Calculated properties

GGA-PBEsol gives Y4P2O3 [P-6m2] a theoretical band gap of 0.00 eV. MACE-MPA-0 (machine-learned potential) gives an ultrathin sheet of SnZrSe4 a lowest optical phonon at the zone centre (negative if imaginary) of 37.24 cm⁻¹. PBE+D4 gives GaAlAs2 [P3m1] (at 1.5 GPa) a theoretical band gap of 0.87 eV. GGA-PBEsol gives CuNb [P6_3/mmc, hexagonal] a volume of 15.9 Å³ per atom.